With r2SCAN + spin-orbit coupling, we obtain for C₃H₁₆Cd₂N₂O₁₄S₃ (P-1, no. 2) a r²SCAN bandgap including SOC of 5.00 eV. Calculations on TlCu2(SeO3)2 (P-1) with DFT (r2SCAN) yield a saturation magnetic polarisation Js of 0.059 T and an electron spin polarisation at εF of -100 %. With DFT (r2SCAN), we obtain for As₂BiS₃Y₆ (C2/m, no. 12) a number of electrons in occupied 4d states per Y atom of 2.1, a number of electrons in occupied 6s states per Bi atom of 1.5, a mean energy of the filled bismuth 6s states measured from the Fermi level of -11.45 eV, a number of electrons in occupied 6p states per Bi atom of 3.8, a mean energy of the filled bismuth 6p states measured from the Fermi level of -2.74 eV and a number of electrons in occupied 4s states per As atom of 1.5. Calculations on CsH₄KPd (I-4m2, no. 119) with r2SCAN + spin-orbit coupling yield an energy separation of the spin-split valence bands of 30 meV and a spin splitting of the conduction band of 0.00 meV.